Dy2La5Ni2Bi (space group P4/mbm)
functional: DFT (PBE)
formation enthalpy: -0.30 eV/atom